Calculations on nitrogen at the carbon position (site 5 of 6) in TiTa2Si3C6 [P3m1] (1/18 substitution) with HSE03+SOC yield an electronic density of states near the Fermi level (within about 0.4 eV) of 0.247 states/eV per atom.
With DFT-PBEsol, we obtain for Ag3NiCo3Ru [P1] an electronic density of states near the Fermi level (within about 0.4 eV) of 1.022 states/eV per atom, a spin polarization around the Fermi energy of -47.09 %, a largest on-site spin moment of 1.784 μB and an excess enthalpy over a mechanical mixture of Cm RuCo4Ag3 and Cm RuNi4Ag3 of -1.726 meV/atom.
With DFT-r2SCAN, we obtain for a neutral silver-on-gold antisite defect in In2AgAuNi [P3m1] (supercell of 30 atoms) an electronic density of states near the Fermi level (within about 0.4 eV) of 0.471 states/eV per atom.
Calculations on a neutral tellurium-site vacancy (site 3 of 3) in Cu2GeTe3 [Fdd2] (supercell of 24 atoms) with r2SCAN+SOC yield an electronic density of states near the Fermi level (within about 0.4 eV) of 0.337 states/eV per atom.
Calculations on a neutral In vacancy in Ba2InGa3 [Fmmm] (24-atom cell) with DFT (LDA) yield an electronic density of states near the Fermi level (within about 0.4 eV) of 0.648 states/eV per atom.
Calculations on a neutral H interstitial in Sr2Pt3Sn [R-3m] (24-atom cell) with DFT-HSE06 yield an electronic density of states near the Fermi level (within about 0.4 eV) of 0.348 states/eV per atom.
Calculations on Ir substituting for Co in C15 TiCo2 [Fd-3m] (1 in 16) with DFT-HSE06 yield an electronic density of states near the Fermi level (within about 0.4 eV) of 0.889 states/eV per atom.
With BEEF-vdW, we obtain for a neutral nitrogen interstitial in ZnCa2SrN [P4/mmm] (supercell of 30 atoms) an electronic density of states near the Fermi level (within about 0.4 eV) of 0.628 states/eV per atom.
With r2SCAN+SOC, we obtain for Mo substituting for Nb in NbIr [P4/mmm] (1 in 16) an electronic density of states near the Fermi level (within about 0.4 eV) of 0.762 states/eV per atom.
Calculations on Pd6FeHf [P63/mmc] with DFT-PBEsol yield an electronic density of states near the Fermi level (within about 0.4 eV) of 0.610 states/eV per atom, a spin polarization around the Fermi energy of -28.07 % and a largest on-site spin moment of 3.393 μB.
With DFT-PBEsol, we obtain for a neutral aluminum-site vacancy in AlZn2AgSc4 [R-3m] (supercell of 32 atoms) an electronic density of states near the Fermi level (within about 0.4 eV) of 0.908 states/eV per atom.
With DFT-r2SCAN, we obtain for titanium at the zirconium position (8-fold site) in Sn3GaZr5 [P63/mcm] (1/20 substitution) an electronic density of states near the Fermi level (within about 0.4 eV) of 0.606 states/eV per atom.
With DFT-r2SCAN, we obtain for a neutral Pt vacancy (site 5 of 5) in Y3Pt12Ga [P4/mmm] (32-atom cell) an electronic density of states near the Fermi level (within about 0.4 eV) of 0.582 states/eV per atom.
With SOGGA, we obtain for tantalum at the molybdenum position in MoV2Se6 [P-1] (1/4 substitution) an electronic density of states near the Fermi level (within about 0.4 eV) of 0.494 states/eV per atom.
Calculations on Cu3Au4 [I4/mmm] with DFT-r2SCAN yield an electronic density of states near the Fermi level (within about 0.4 eV) of 0.283 states/eV per atom.
With HISS, we obtain for DyRu3B2 [P6/mmm] an electronic density of states near the Fermi level (within about 0.4 eV) of 0.303 states/eV per atom, a spin polarization around the Fermi energy of 17.69 % and a largest on-site spin moment of 5.180 μB.
With GFN1-xTB (tight binding), we obtain for a neutral selenium-on-sulfur antisite defect (site 3 of 3) in Pt4TiS3Se7 [P3m1] (supercell of 45 atoms) (remark: doubtful: the average over energy may be far from the value at the Fermi level itself, and can even change the other way) an electronic density of states near the Fermi level (within about 0.4 eV) of 0.548 states/eV per atom.
With r2SCAN+D3(BJ)-ATM, we obtain for Sn9Y2Mg [P4/mmm] an electronic density of states near the Fermi level (within about 0.4 eV) of 0.446 states/eV per atom.
Calculations on platinum at the silver position (14-fold site) in Ag3ZrSc4 [P4/mmm] (1/12 substitution) with DFT-HSE06 yield an electronic density of states near the Fermi level (within about 0.4 eV) of 0.754 states/eV per atom.
With SCAN+rVV10, we obtain for cadmium at the platinum position in 1T-PtSe2 [P-3m1] (1/9 substitution) an electronic density of states near the Fermi level (within about 0.4 eV) of 0.243 states/eV per atom.
With SOGGA, we obtain for Ba2Au6SiGe [P4mm] an electronic density of states near the Fermi level (within about 0.4 eV) of 0.421 states/eV per atom and an excess enthalpy over a mechanical mixture of P4/nmm BaAu3Ge and P4/nmm BaAu3Si of -0.744 meV/atom.
With DFT-PBEsol, we obtain for a neutral aluminum-on-scandium antisite defect in AlZn2Au4Sc [R-3m] (supercell of 32 atoms) an electronic density of states near the Fermi level (within about 0.4 eV) of 0.335 states/eV per atom.
With DFT (LDA), we obtain for cabriite (SnCuPd2) an electronic density of states near the Fermi level (within about 0.4 eV) of 0.445 states/eV per atom.
With DFT-PBEsol, we obtain for Al8Co4RhIr3 [P4/mmm] an electronic density of states near the Fermi level (within about 0.4 eV) of 0.367 states/eV per atom, a spin polarization around the Fermi energy of 7.91 %, a largest on-site spin moment of 0.287 μB and an excess enthalpy over a mechanical mixture of P4/mmm RhCoAl2 and P4/mmm IrCoAl2 of -4.806 meV/atom.
With HSE06+D3(BJ), we obtain for antimony at the tellurium position in Hf3S3Se2Te [P3m1] (1/4 substitution) an electronic density of states near the Fermi level (within about 0.4 eV) of 0.120 states/eV per atom.
Calculations on nitrogen at the sulfur position in Sc6As3PS2 [P-1] (1/6 substitution) with DFT-PBEsol yield an electronic density of states near the Fermi level (within about 0.4 eV) of 0.278 states/eV per atom.
Calculations on Nb substituting for Ge in MnGaGe [P4/nmm] (1 in 8) with r2SCAN+rVV10 yield an electronic density of states near the Fermi level (within about 0.4 eV) of 0.471 states/eV per atom, a spin polarization around the Fermi energy of -23.28 %, a cell spin magnetic moment of 24.26 μB and a largest on-site spin moment of 3.506 μB.
Calculations on zinc at the copper position in Al3CuY2 [P3m1] (1/4 substitution) with DFT-PBEsol yield an electronic density of states near the Fermi level (within about 0.4 eV) of 0.462 states/eV per atom.
Calculations on Ni substituting for Cu (8-fold site) in Ca2MgCu3Sn4 [C222] (1 in 9) with DFT-HSE06 yield an electronic density of states near the Fermi level (within about 0.4 eV) of 0.319 states/eV per atom.
With DFT (LDA), we obtain for Ta2CoMnCa4O12 [P-1] an electronic density of states near the Fermi level (within about 0.4 eV) of 0.280 states/eV per atom, a spin polarization around the Fermi energy of -49.22 % and a largest on-site spin moment of 2.749 μB.
With rVV10, we obtain for sulfur at the oxygen position (4-fold site) in post-perovskite IrCaO3 (1/18 substitution) an electronic density of states near the Fermi level (within about 0.4 eV) of 0.534 states/eV per atom.
Calculations on a neutral aluminum-site vacancy in AlMoSr2O6 [Fm-3m] (supercell of 40 atoms) with DFT-r2SCAN yield an electronic density of states near the Fermi level (within about 0.4 eV) of 0.141 states/eV per atom, a spin polarization around the Fermi energy of 54.91 %, a cell spin magnetic moment of 0.996 μB and a largest on-site spin moment of 0.276 μB.